We ran r²SCAN+U on the (11-1) surface of TaVO4 (P21/c) (ending in O over TaVO2) and found that its on-site magnetic moment μ of the outermost V atoms is 1.47 Bohr magnetons. We ran PBE0 on C_O in bixbyite indium(III) oxide (Ia-3) (remark: the host may rearrange around C_O(+4)) and found that its trap level E_t − E_v (2+/4+) is 2.63 eV. We ran r²SCAN+rVV10 on ScI3 (R-3) and found that its calculated band gap of the monolayer is 2.46 eV, its calculated lowest single-layer direct bandgap is 2.63 eV and its calculated single-layer band gap including spin-orbit interaction is 2.10 eV. We ran r2SCAN on the O_S-Ti_Mo associate in 2H-molybdenum disulphide (P63/mmc) and found that its ΔE relative to the closest pair (lowest found, q = -2, d = 3.98 Å) is 0.22 eV, its ΔE relative to the closest pair (lowest found, q = -2, d = 4.61 Å) is 0.32 eV and its ΔE relative to the closest pair (lowest found, q = -2, d = 5.08 Å) is 0.23 eV. We ran r²SCAN with HSE06 band edges on interstitial Li in rutile MgF2 (P42/mnm) (in the growth that favours it most) (remark: further charges may be stable) and found that its E_f(q = +1, E_F = E_VBM) is -6.08 eV. When the (110) surface of orthorhombic BaVOF4 (Fdd2) (OF termination above F, from the bulk band edges) is calculated with r²SCAN+U, the VBM depth below vacuum is 6.27 eV. We ran r2SCAN on CaCu3Ti4O12 (Im-3) and found that its net magnetization is 0.00 μB/atom. When the (101) surface of paramontroseite vanadium dioxide (Pnma) (O termination above VO) is calculated with r2SCAN, the vacuum work function is 6.04 eV. In experiments on VO2 (P21/c), the work function is 4.81 eV. We ran r²SCAN+rVV10 on the (101) surface of tetragonal Al2BiSb (I-42d) (half a plane of Al termination above Bi) and found that its specific surface energy is 0.98 J m-2. We ran r²SCAN+rVV10 with HSE06 band edges on V_C in monoclinic C6H3Cl2OTl (P21/c) (site 4e at 0.46 0.19 0.6, in equilibrium with the phases into which the crystal would decompose) (remark: further charges may be stable) and found that its defect formation energy E^f for a mid-gap Fermi level is 0.80 eV. We ran DD-RSH-CAM on V_Mg in tetragonal ordered Mg0.25Hg0.25Zn0.5S (I-42m) and found that its trap level E_t − E_v (0/2+) is 1.19 eV, its trap depth E_c − E_t (0/2+) is 2.11 eV, its trap level E_t − E_v (2-/0) is 1.68 eV and its trap depth E_c − E_t (2-/0) is 1.62 eV. When the (0001) surface of Zr5Te6 (P-3m1) (ending in 3 Te over 3 Te and 7 Zr) is calculated with r²SCAN+rVV10, the vacuum work function is 4.76 eV.